[DFT-r2SCAN] amorphous InGaZnO₄, O atom (bonded to 4 In; 3.83 Å from the defect) at interstitial H (charge -1; as a hydroxyl; nearest metals Ga at 2.6 Å, Zn at 2.6 Å, Zn at 2.7 Å, In at 3.0 Å and Ga at 3.2 Å) (remark: not checked against measurements; a learned potential made the glass; it may ionize in a larger cell; metals trap two of the electrons, and in HSE06 such forms are almost never as stable as charge +1; includes a lasting rearrangement of the glass; without the cell's charged background, about 0.2 eV higher per unit of positive charge; with the core hole its sign may differ): O 1s binding energy shift in the initial-state approximation, relative to the O mean in the pristine film = -0.01 eV, initial-state ΔBE(O 1s) vs. the same atom without the defect = -0.30 eV